First-principles data

When rhombohedral ordered GeS0.5Se0.5 in R-3m, no. 166 is calculated with PBE, the lowest Γ-point phonon frequency excluding acoustic modes (imaginary reported as negative) is -103.2 1/cm. We ran PBEsol on Cu3N in Pm-3m (-1.2% uniaxial strain along [001]) and found that its lowest Γ-point phonon frequency excluding acoustic modes (imaginary reported as negative) is 87.28 1/cm. When orthorhombic Sb2Se3 (antimony triselenide) in Pnma, no. 62 is calculated with PBE+D3(BJ), the lowest Γ-point phonon frequency excluding acoustic modes (imaginary reported as negative) is 20.13 1/cm. We ran SevenNet-0 (machine-learned potential) on Y2InGaO6 in P-6m2 and found that its lowest Γ-point phonon frequency excluding acoustic modes (imaginary reported as negative) is 65.79 1/cm. When tetragonal Ba1 La1 Ni2 O6 in P4/mmm, no. 123 is calculated with SevenNet-0 (machine-learned potential), the lowest Γ-point phonon frequency excluding acoustic modes (imaginary reported as negative) is 52.67 1/cm. We ran r2SCAN on A15 Zr3Sn and found that its lowest Γ-point phonon frequency excluding acoustic modes (imaginary reported as negative) is 91.24 1/cm. We ran PET-OMat-S (machine-learned potential) on trigonal Cr1 N2 Ru1 in P3m1, no. 156 and found that its lowest Γ-point phonon frequency excluding acoustic modes (imaginary reported as negative) is 78.75 1/cm. When rhombohedral Ag1 Br2 Na1 in R-3m, no. 166 is calculated with PBEsol, the lowest Γ-point phonon frequency excluding acoustic modes (imaginary reported as negative) is 62.57 1/cm, the relative permittivity εr (electronic contribution, averaged over directions) is 4.145, the isotropically averaged refractive index n(λ → ∞) is 2.036 and the birefringence (ne − no) is -0.092. We ran PBEsol on orthorhombic ordered InP0.375As0.625 in Amm2, no. 38 and found that its lowest Γ-point phonon frequency excluding acoustic modes (imaginary reported as negative) is 45.57 1/cm. When trigonal ordered Cd0.75Hg0.25S in P3m1, no. 156 (at the lattice parameters of Cd3HgSe4) is calculated with PBEsol, the lowest Γ-point phonon frequency excluding acoustic modes (imaginary reported as negative) is 27.79 1/cm. We ran PET-MAD-S 1.6 (machine-learned potential) on orthorhombic Al1 Cu1 Nb2 in Pmmm, no. 47 (-1% isotropic strain within the (001) plane) and found that its lowest Γ-point phonon frequency excluding acoustic modes (imaginary reported as negative) is 79.02 1/cm. When cubic Mg4 O8 Si1 Ti1 in F-43m, no. 216 is calculated with MACE-MPA-0 (machine-learned potential), the lowest Γ-point phonon frequency excluding acoustic modes (imaginary reported as negative) is 174.3 1/cm. When Ca4BiSbO in I4mm is calculated with MACE-MPA-0 (machine-learned potential), the lowest Γ-point phonon frequency excluding acoustic modes (imaginary reported as negative) is 65.87 1/cm. When tetragonal Nd2 O6 Ti1 Zn1 in P4/mmm, no. 123 is calculated with MACE-MPA-0 (machine-learned potential), the lowest Γ-point phonon frequency excluding acoustic modes (imaginary reported as negative) is -152.7 1/cm. We ran PET-OMAD-S (machine-learned potential) on rhombohedral ordered HgS0.8Se0.2 in R3m, no. 160 and found that its lowest Γ-point phonon frequency excluding acoustic modes (imaginary reported as negative) is 16.71 1/cm. When trigonal ordered HgS0.5Se0.5 in P3m1, no. 156 is calculated with Stillinger-Weber (force field), the lowest Γ-point phonon frequency excluding acoustic modes (imaginary reported as negative) is 18.18 1/cm.